formula & theory & remark & n (λ = 1550 nm) \\
\hline
amorphous Te72Ge17Sb11 & r2SCAN with HSE06's shift & a learned potential made the glass & 4.447 \\
amorphous Ge38As31Te31 & r2SCAN with HSE06's shift & a learned potential made the glass & 4.632 \\
amorphous Ge10Te58Se32 & r2SCAN with HSE06's shift & a learned potential made the glass & 4.099 \\
amorphous Te57Si43 & r2SCAN with HSE06's shift & a learned potential made the glass & 2.974 \\
amorphous Se70Sb11As10Ge9 & r2SCAN with HSE06's shift & a learned potential made the glass & 2.807 \\
amorphous Ge47Te28Se25 & r2SCAN with HSE06's shift & a learned potential made the glass & 4.136 \\
amorphous Se35Ge27As26S12 & r2SCAN with HSE06's shift & a learned potential made the glass & 2.869 \\
amorphous Sb55Se18Te16Ga11 & r2SCAN with HSE06's shift & a learned potential made the glass & 4.968 \\
amorphous S65Te27Ge8 & r2SCAN with HSE06's shift & a learned potential made the glass & 2.789 \\
amorphous Si33Se61Te6 & r2SCAN with HSE06's shift & a learned potential made the glass & 2.143 \\
amorphous As0.1Te0.9 & r2SCAN with HSE06's shift & a learned potential made the glass & 4.922 \\
amorphous Si38S32Ge30 & r2SCAN with HSE06's shift & a learned potential made the glass & 3.220 \\